compound & space group & system & method & theoretical band gap [eV] \\
\hline
chalcopyrite-type LiPN$_{2}$ & - & - & hybrid DFT (HSE06) & 5.13 \\
Ti$_{2}$SbP & P6$_{3}$/mmc, #194 & - & DFT (LDA) & 0.00 \\
InAl$_{2}$NP$_{2}$ & Imm2, #44 & - & MVS & 1.74 \\
TaPt$_{5}$ & Cmmm, #65 & at a pressure of 2 GPa & DFT (r2SCAN) & 0.00 \\
VMo$_{3}$N$_{4}$ & P$\bar{6}$m2, #187 & strained +2.4% in shear between [0001] and [1$\bar{1}$00] & HISS & 0.00 \\
In$_{3}$Al$_{2}$As$_{5}$ & R3m, #160 & at a pressure of 1 GPa & SCAN+rVV10 & 0.68 \\
SbAlNP & P222$_{1}$, #17 & at the lattice parameters of GaAlNP & MGGAC & 0.00 \\
quaternary Heusler MnCoNiSn & - & - & MS-PBEl & 0.00 \\